| crystal | space group | system | method | remark | result |
|---|---|---|---|---|---|
| Pt3Sb2 | Ibam | - | r2SCAN meta-GGA | - | shear modulus μ 25 GPa; elastic modulus 70 GPa |
| Bi2HgO4 | P-1 | - | r2SCAN+rVV10 | - | crystallographic density Dx 9.33 g cm⁻³; cohesive energy per atom 3.52 eV per atom |
| CsPrS2 | P6_3/mmc | - | HSEsol | 4f moments left out | net magnetization 0.00 Bohr magnetons per atom |
| NaSr15Ir8Ta8O48 | R3 | neutral O vacancy, O-rich | r2SCAN meta-GGA | - | defect formation energy 4.40 eV |